Formula & Case & Method & Remark & Direct multiphonon hole capture cross-section at 300 K, charge state -2 [cm²] \\
\hline
4H-SiC & Mg substituting for Si neighboring C on the Si site (MgSi–CSi), kk configuration on Si sites, total magnetic moment 1 μ_B for q = -1 and 0 μ_B for q = -2 & DD-r2SCAN + one-dimensional multiphonon theory with HSE06 coupling & from an extrapolated curve; other routes probably dominate; such values missed their lab check badly, and real capture can be far faster & 1.8e-18 \\